{"compound": "low-density amorphous InGaZnO₄ (4.75 g/cm³)", "system": "O atom (bonded to 1 In, 2 Ga and 1 Zn at 1.91 to 2.25 Å), non-defective cell, melt-quench realization 7", "method": "r²SCAN", "remark": "such values missed their lab check; a learned potential made the glass", "¹⁷O C_Q [MHz]": -3.42, "ηQ": 0.73}